Simulation summary

MACE-MPA-0 (machine-learned potential) predicts that WV₃Zr₂ [R-3m] has a formation energy of -0.02 eV/atom.
HSE06 predicts that a Sn₂MgAs₂(11-20) slab [R-3m] (slab thickness = 8.1 Å) (remark: doubtful: this k-mesh is coarse for a metal) has an electron affinity of 4.40 eV.
HSE06 gives Pb substituting for Al in B2 IrAl [Pm-3m] (6.25% Pb) a density of states within about 0.4 eV of the Fermi level of 0.365 states/eV per atom.
r2SCAN predicts that Al₅In₂As₆Sb [Cm] has a lattice constant a of 7.167 Å, a lattice constant b of 4.138 Å and a lattice constant c of 23.94 Å.